Simulation summary

WC run on Hf2NbCN2 [Immm] finished: density of states within about 0.2 eV of the Fermi energy = 0.309 states/eV per atom